{"formula": "palmierite-type Sr₃V₂O₈", "case": "(0001) slab, terminated by Sr over 3 O, from the bulk band edges", "xc": "DFT (r2SCAN)", "E_vac − E_VBM [eV]": 4.7}
{"formula": "ZnGe(As₁₋ₓPₓ)₂ (x = 0.893)", "sg": "I-42d, #122", "case": "statistically disordered mixed crystal", "xc": "hybrid DFT (HSE06)", "theoretical energy gap [eV]": 1.8}
{"formula": "BaCu₂Se₂", "sg": "Pnma, #62", "case": "Ba_Cu, Wyckoff position 4c at (0.06, 0.25, 0.89), growth conditions giving the defect its lowest formation energy", "xc": "r2SCAN with HSE06 band edges", "remark": "further charges may be stable", "defect formation energy of the +1 charge state for EF at the valence band edge [eV]": 3.64, "defect formation energy of the 0 charge state for EF at the valence band edge [eV]": 5.32}
{"formula": "NiRhP", "sg": "P4/nmm, #129", "case": "silicon dissolved at low concentration", "xc": "DFT (r2SCAN)", "remark": "it replaces P; with a chemical potential of -1.65 eV for the replaced atom", "solution energy relative to the elemental solute [eV]": -1.79}
{"formula": "Cu₂InAlTe₄", "sg": "I-42m, #121", "case": "Sn_In", "xc": "r2SCAN+rVV10 with HSE06 band edges", "unpaired electron count at charge +1": 0.00, "unpaired electron count at charge 0": 1, "unpaired electron count at charge -1": 0.00}
{"formula": "ZnₓMg₁₋ₓGeAs₂ (x = 0.5)", "sg": "I-42d, #122", "case": "statistically disordered mixed crystal", "xc": "hybrid DFT (HSE06)", "theoretical band gap with SOC [eV]": 1.16, "theoretical bandgap bowing coefficient b [eV]": 0.22}
{"formula": "AlF3", "sg": "Cmcm", "case": "O on F's site, site 4c at 0 0.03 0.25", "xc": "hybrid DFT (HSE06)", "(+1/0) defect level above the top of the valence band [eV]": 1.65, "(+1/0) defect level below the bottom of the conduction band [eV]": 8.61, "(0/-1) defect level above the top of the valence band [eV]": 5.09, "(0/-1) defect level below the bottom of the conduction band [eV]": 5.17}
{"formula": "InAlSb2", "sg": "P-4m2", "case": "In vacancy, in the growth that favours it most", "xc": "r2SCAN+rVV10 with HSE06 band edges", "defect formation energy with EF halfway between the VBM and CBM [eV]": 1.87}
{"formula": "Cu₂CdSiSe₂S₂", "sg": "C2, #5", "case": "small electron polaron", "xc": "DFT (r2SCAN)", "remark": "no self-trapped carrier was found", "energy gain of the trapped state over the delocalized state [eV]": 0.00}
{"formula": "ZnC₆H₂O₄N₂·2H₂O", "sg": "P-1, #2", "case": "Cl_O, 2i site at (0.44, 0.29, 0.13), in equilibrium with the host's decomposition products", "xc": "r2SCAN+rVV10 with HSE06 band edges", "remark": "further charges may be stable", "defect formation energy of the +1 charge state for EF at the valence band edge [eV]": -1.30}
{"formula": "Y2Rh2CuSi3", "sg": "Amm2", "case": "(001) surface, ending in Y over Si, 2 Rh, Si, Y and Si", "xc": "DFT (r2SCAN)", "work function φ [eV]": 2.9}
{"formula": "MgTe₁₋ₓSeₓ (x = 0.756)", "sg": "F-43m, #216", "case": "statistically disordered mixed crystal", "xc": "r2SCAN+rVV10", "average Mg–Te nearest-neighbor distance [angstrom]": 2.75, "average Mg–Se nearest-neighbor distance [angstrom]": 2.58}
{"formula": "β-Si3N4", "sg": "P63/m", "case": "O on N's site next to O on N's site", "xc": "hybrid DFT (HSE06)", "pair binding energy for EF at the VBM (positive means attraction) [eV]": -0.54, "pair binding energy for EF at midgap (positive means attraction) [eV]": -0.54}
{"formula": "rock-salt ZrN", "case": "tin dissolved at low concentration", "xc": "DFT (r2SCAN)", "remark": "it replaces Zr", "solution energy E_sol at solute saturation [eV]": 3.51, "solute misfit volume [Å³ per solute atom]": 2.3}
{"formula": "α-La₂S₃", "case": "Zr_La, Wyckoff position 4c at (0.26, 0.25, 0.96), growth conditions giving the defect its lowest formation energy", "xc": "r2SCAN+rVV10 with HSE06 band edges", "defect formation energy with EF halfway between the VBM and CBM [eV]": -0.33}
{"formula": "Ni(NO₃)₂·2H₂O", "sg": "P2₁/c, #14", "xc": "r2SCAN+U+rVV10", "1L electron affinity [eV]": 3.73, "net magnetisation M of the isolated layer [μB per formula unit]": 2, "layer height h from lowest to highest nucleus [angstrom]": 4.95, "basal spacing of the crystal [angstrom]": 5.61, "minimum interlayer atom–atom distance [angstrom]": 1.91}